Crystal & Symmetry & Case & Theory & Result & experiment \\
\hline
LiAlSn$_{3}$O$_{8}$ & P6$_{3}$mc & - & DFT-HSE06 & calculated min. direct gap 4.09 eV; ρ 5.84 g cm⁻³; energy above the lowest-energy combination of other phases 98 meV atom⁻¹ & - \\
orthorhombic perovskite calcium zirconate & - & - & DFT-HSE06 & calculated min. direct gap 5.64 eV & - \\
Ag$_{2}$SiTe$_{3}$ & Cmc2$_{1}$ & - & DFT-HSE06 & calculated min. direct gap 1.36 eV & - \\
ZnBeTe$_{2}$ & I-42d & - & DFT-HSE06 & calculated min. direct gap 2.87 eV & - \\
calcium sulfate (CaSO$_{4}$) & I-42m & - & DFT-HSE06 & calculated min. direct gap 8.49 eV & - \\
LiAlSi$_{7}$As$_{2}$ & C2/m & - & DFT-HSE06 & calculated min. direct gap 1.23 eV & - \\
lithium trifluoroberyllate (LiBeF$_{3}$) & C2/c & - & DFT-HSE06 & calculated min. direct gap 10.71 eV & - \\
tungsten oxytetrachloride (WOCl$_{4}$) & I4 & - & DFT-HSE06 & calculated min. direct gap 2.99 eV & - \\
Ba$_{2}$Sn$_{3}$O$_{8}$ & C2/m & - & DFT-HSE06 & calculated min. direct gap 4.40 eV; calculated band gap including spin-orbit coupling 3.87 eV & - \\
AlTi$_{2}$O$_{4}$N & Cmcm & - & DFT-r2SCAN & calculated min. direct gap 2.57 eV & - \\
Si3PON5 & P1 & - & DFT-HSE06 & calculated min. direct gap 6.02 eV & - \\
Bi$_{2}$MnTiO$_{6}$ & P1 & - & r2SCAN+U & calculated min. direct gap 1.50 eV & - \\
VSiF$_{8}$ & Pmna & - & r2SCAN+U+rVV10 & calculated min. direct gap 2.09 eV & - \\
zirconium dibromide (ZrBr$_{2}$) & P6$_{3}$/mmc & - & HSE06+D3 & calculated min. direct gap 1.86 eV; ρ 5.93 g cm⁻³; energy above the lowest-energy combination of other phases -86 meV atom⁻¹ & ZrBr2 (phase not stated): density 5 g/cm³ \\
biphenyl (C$_{12}$H$_{10}$) & - & - & HSE06+D3 & calculated min. direct gap 4.29 eV; ρ 1.28 g cm⁻³; energy above the lowest-energy combination of other phases 147 meV atom⁻¹ & - \\
Sn$_{2}$GeS$_{6}$ & P-31m & - & HSE06+D3 & calculated min. direct gap 2.34 eV; ρ 4.44 g cm⁻³; energy above the lowest-energy combination of other phases 47 meV atom⁻¹ & - \\
NbPO2N2 & I41md & - & DFT-HSE06 & calculated min. direct gap 2.54 eV; calculated band gap including spin-orbit coupling 2.34 eV; ρ 5.00 g cm⁻³; energy above the lowest-energy combination of other phases 66 meV atom⁻¹ & - \\
CeHfO$_{4}$ & P2/c & - & DFT-HSE06 & calculated min. direct gap 3.60 eV; calculated band gap including spin-orbit coupling 3.44 eV; ρ 8.39 g cm⁻³; energy above the lowest-energy combination of other phases 50 meV atom⁻¹ & - \\
Cu$_{4}$ZrSe$_{4}$ & R3m & - & DFT-HSE06 & calculated min. direct gap 1.02 eV; ρ 5.60 g cm⁻³; energy above the lowest-energy combination of other phases 20 meV atom⁻¹ & - \\
magnesium orthovanadate (Mg$_{3}$V$_{2}$O$_{8}$) & Cmce & - & DFT-HSE06 & calculated min. direct gap 5.11 eV; ρ 3.51 g cm⁻³; energy above the lowest-energy combination of other phases -21 meV atom⁻¹ & optical gap 3.85 eV (fundamental absorption boundary, optical absorption), density 3.473 g/cm³ (orthorhombic, calculated from X-ray cell) \\
delta-ammonium bromide & - & - & rev-vdW-DF2 & calculated min. direct gap 4.14 eV & - \\
Cs$_{2}$TlAs$_{3}$P$_{4}$ & Cmc2$_{1}$ & - & r2SCAN+rVV10 & calculated min. direct gap 1.59 eV & - \\
Li$_{4}$Be$_{2}$As$_{2}$S & P-3m1 & - & HSE06+D3 & calculated min. direct gap 3.31 eV; calculated band gap including spin-orbit coupling 1.47 eV; ρ 3.04 g cm⁻³; energy above the lowest-energy combination of other phases 44 meV atom⁻¹ & - \\
KNa$_{2}$P$_{9}$ & P1 & - & DFT-HSE06 & calculated min. direct gap 2.39 eV; ρ 1.91 g cm⁻³; energy above the lowest-energy combination of other phases 20 meV atom⁻¹ & - \\
In$_{2}$TiSe$_{5}$ & P-1 & - & DFT-HSE06 & calculated min. direct gap 1.01 eV & - \\
wurtzite magnesium sulfide & - & - & DFT-HSE06 & calculated min. direct gap 4.56 eV & - \\
Ba$_{3}$Bi$_{2}$TeO$_{9}$ & P-3c1 & - & DFT-HSE06 & calculated min. direct gap 3.26 eV & - \\
PbGa$_{2}$Al$_{3}$TaO$_{11}$ & P6$_{3}$mc & - & DFT-HSE06 & calculated min. direct gap 5.52 eV & - \\
CuAlSi2As4 & I-4 & - & DFT-HSE06 & calculated min. direct gap 1.41 eV & - \\
Cs$_{2}$Cd$_{3}$Se$_{3}$S & C2 & no spin & DFT-r2SCAN & calculated min. direct gap 2.23 eV & - \\
Na$_{3}$Cu$_{3}$SeS$_{2}$ & Cmcm & - & DFT-HSE06 & calculated min. direct gap 1.48 eV; calculated band gap including spin-orbit coupling 1.47 eV & - \\
InB3O6 & R-3 & - & DFT-HSE06 & calculated min. direct gap 5.95 eV & - \\